crystal; space group; method; remark; bulk/shear modulus ratio; P-wave velocity VP [km/s]; speed of sound (transverse waves) [km/s]; average acoustic velocity [km/s]; Debye temperature TD [K]; minimum lattice thermal conductivity [W/m-K]
CrV3O10; P-4m2; r2SCAN+U+rVV10; -; 1.76; 5.98; 3.40; 3.78; 488; 1.3
LaCuAuSi₂; I-4m2; DFT (r2SCAN); metallic, and in good metals electrons carry most of the heat; 1.76; 4.97; 2.83; 3.14; 355; 0.85
La₄IrSi₃; Pmm2; DFT (r2SCAN); metallic, and in good metals electrons carry most of the heat; 2.74; 3.91; 1.94; 2.18; 220; 0.50
Nb₁₄MoPt; P4/mmm; DFT (r2SCAN); metallic, and in good metals electrons carry most of the heat; 3.25; 5.35; 2.50; 2.81; 322; 0.85
YFe2C2; I4/mmm; DFT (r2SCAN); metallic, and in good metals electrons carry most of the heat; 1.89; 6.74; 3.76; 4.18; 556; 1.6
CaCu₂ZnSi; Imm2; DFT (r2SCAN); metallic, and in good metals electrons carry most of the heat; 2.72; 4.94; 2.45; 2.75; 320; 0.84
Y₂Sc₂CBi₂; I4/mmm; DFT (r2SCAN); metallic, and in good metals electrons carry most of the heat; 1.77; 4.32; 2.45; 2.73; 283; 0.62
Sc₅ZrRh₄; P4/mmm; DFT (r2SCAN); metallic, and in good metals electrons carry most of the heat; 2.39; 5.26; 2.73; 3.05; 347; 0.87
SrCuAu₄Ga₂; R-3m; DFT (r2SCAN); metallic, and in good metals electrons carry most of the heat; 3.79; 3.07; 1.36; 1.53; 169; 0.44
Ca₄AgAu₃; Pmm2; DFT (r2SCAN); metallic, and in good metals electrons carry most of the heat; 2.59; 3.26; 1.65; 1.85; 187; 0.42
V₆MnFe₅; Immm; DFT (r2SCAN); metallic, and in good metals electrons carry most of the heat; 1.15; 5.93; 3.76; 4.14; 526; 1.4
La₂PtP₂; P6₃/mmc; DFT (r2SCAN); metallic, and in good metals electrons carry most of the heat; 2.26; 4.64; 2.45; 2.74; 283; 0.64